We ran r2SCAN on Sr$_2$NbN$_3$ (C2/c) and found that its average Bader volume of Sr is 18.4 Å³, its average Bader volume of Nb is 12.1 Å³ and its average Bader volume of N is 19.1 Å³.
We ran r2SCAN on La$_2$MgIr$_3$Al$_4$ (P-4m2) and found that its average Bader volume of La is 21.4 Å³, its average Bader volume of Mg is 6.3 Å³, its average Bader volume of Ir is 35.1 Å³ and its average Bader volume of Al is 10.6 Å³.
We ran r²SCAN+rVV10 on BiP (bismuth phosphide) (C2/m) and found that its average Bader volume of Bi is 33.2 Å³ and its average Bader volume of P is 24.5 Å³.
We ran r2SCAN on NbMnNi2 (P4/mmm) and found that its average Bader volume of Nb is 13.2 Å³, its average Bader volume of Mn is 11.5 Å³ and its average Bader volume of Ni is 12.9 Å³.
When Pd$_2$ZnIn$_2$ (P-3m1) is calculated with r2SCAN, the average Bader volume of Pd is 19.3 Å³, the average Bader volume of Zn is 13.8 Å³ and the average Bader volume of In is 19.9 Å³.
When Y$_7$Ni$_{16}$ (I-42m) is calculated with r2SCAN, the average Bader volume of Y is 14.8 Å³ and the average Bader volume of Ni is 15.6 Å³.
We ran r²SCAN+U+rVV10 on RbCdNiCl6 (C2) and found that its average Bader volume of Rb is 28.6 Å³, its average Bader volume of Cd is 16.0 Å³, its average Bader volume of Ni is 9.3 Å³ and its average Bader volume of Cl is 30.5 Å³.
We ran r2SCAN on YCoGa$_5$ (P4/mmm) and found that its average Bader volume of Y is 14.7 Å³, its average Bader volume of Co is 14.0 Å³ and its average Bader volume of Ga is 18.0 Å³.
When YCuZn$_{11}$ (C2/m) is calculated with r2SCAN, the average Bader volume of Y is 15.9 Å³, the average Bader volume of Cu is 13.7 Å³ and the average Bader volume of Zn is 14.9 Å³.
When MnZnSb (P2$_1$/m) is calculated with r2SCAN, the average Bader volume of Mn is 13.0 Å³, the average Bader volume of Zn is 15.7 Å³ and the average Bader volume of Sb is 28.1 Å³.
We ran r2SCAN on Sr$_3$Ge$_4$ (Immm) and found that its average Bader volume of Sr is 21.1 Å³ and its average Bader volume of Ge is 32.0 Å³.
When Tl$_2$PuBr$_2$Cl$_4$ (C2/m) is calculated with r²SCAN+U, the average Bader volume of Tl is 33.5 Å³, the average Bader volume of Pu is 18.2 Å³, the average Bader volume of Br is 38.2 Å³ and the average Bader volume of Cl is 32.6 Å³.